First-principles data

tetragonal (P42/nmc) Hf₀.₅Zr₀.₅O₂ doped with 6.25 at.% Si (cation basis), +2% biaxial strain relative to the polar phase's (111) plane, lowest-energy orientation for this phase, one Hf₁₅Zr₁₅Si₂O₆₄ SQS cell by r²SCAN+rVV10 (remark: this method missed its lab check; the tetragonal cell is distorted, and is tetragonal only on average) -> E − E(monoclinic film) -44.6 meV per formula unit
freestanding ZrO₂ membrane with (011) faces and 8 cation layers, derived from the polar oIII polymorph (Pca2_1), polarization along c, H₂O adsorbed on both sides, 3 per side per 38 Å² surface cell by r²SCAN+rVV10 (remark: the same calculation in HSE06 missed its lab check; sensitive to the arrangement of H; the k-mesh can miss a band edge) -> IE from the bulk valence band edge (P⁺ face) 5.67 eV, bulk-based ionization potential (IP) of the negative polar face 7.72 eV
NbAl3 in I4/mmm, H trapped at a vacancy of Nb, H next to 4 Al by r²SCAN (remark: not checked against measurements) -> interstitial H–vacancy binding energy without zero-point correction (positive = attractive) 0.20 eV, Eb of interstitial H to the vacancy (with ZPE, Eb > 0 for attraction) 0.25 eV
aqueous species Cu(C₂H₇O₇P₂)(H₂O)₄⁺, octahedral, doublet, ligand bound by 1 alcohol OH and 1 phosphoryl O, protonated at coordinated alcohol O and phosphoryl O ×3; ligand, in any protonation state: 1-hydroxyethane-1,1-diphosphonate by ωB97M-V/SMD//B3LYP-D4 with 12 explicit outer waters (remark: a structure keeps a stray imaginary mode) -> total outer-water charge (IAO) 0.51 e
the gas-phase dissociative electron attachment e⁻ + InMe(iPr) → InMe⁻ + iPr by PBE0-D3(BJ)//ωB97X-D3(BJ) (remark: not checked against measurements) -> minimum energy thermochemically required for the reaction at 0 K 0.47 eV
Y-doped tetragonal (P42/nmc) HfO₂ with Y on 6.25% of cation sites and compensating vacancies on 1.56% of O sites, -1% biaxial strain relative to the polar phase's (001) plane, lowest-energy orientation for this phase, one Hf₃₀Y₂O₆₃ SQS cell by r²SCAN (remark: not checked against measurements; the tetragonal cell is distorted, and is tetragonal only on average) -> short lattice constant of the pseudocubic cell 4.995 Å, bpc (apc ≤ bpc ≤ cpc) 5.119 Å, pseudocubic long-axis length 5.208 Å
corundum-type Ga₂O₃, substitutional F on the O site, direction-averaged, defect charge +1, carrier-phonon scattering not included by r²SCAN + T-matrix and Boltzmann transport (remark: this method missed its lab check on dopants that give free carriers; the defect's scattering is probably a little low) -> κph (T = 300 K, n_def = 1 × 10¹⁷ cm⁻³) 16.3 W/m-K, lattice thermal conductivity (LTC) with 1 × 10^18 defects/cm^3 at room temperature 16.3 W/m-K, phononic thermal conductivity at room temperature with 1 × 10¹⁹ defects per cubic centimetre 16.3 W/m-K, lattice heat conductivity for 1 × 10²⁰ defects per cubic centimetre at room temperature 15.8 W/m-K, phonon heat conductivity for 1 × 10²¹ defects per cubic centimeter at room temperature 13.0 W/m-K
F adlayer on the Rh(111) surface, lateral cell area: 1.01 nm² by rev-vdW-DF2 -> electron work function at a surface coverage of 13.9 nm⁻² 8.38 eV, mean Bader charge per adsorbate at 13.9 per nm² -0.49 e, electron work function at a surface coverage of 15.9 nm⁻² 8.26 eV, mean Bader charge per adsorbate at 15.9 per nm² -0.50 e